DFT results

r2SCAN run on Nb5IrRh4 (space group P4/mmm), (101) surface, 8.4 Å film (remark: doubtful) finished: density of states within about 0.2 eV of the Fermi level = 0.879 states/eV per atom